Crystal & System & Theory & Remark & sum of the two in-plane components of the infrared intensity per cell [km/mol] \\
\hline
Si(111):H with one H on every atop site & band of the bend of SiH bonded to three Si (8 modes per cell) at the reacting site before the step Si-H* + MoO2Cl2 → Si-MoO2Cl* + HCl, 1.2 nm² cell & PBEsol & not checked against measurements; rough, from few k-points & 2500 \\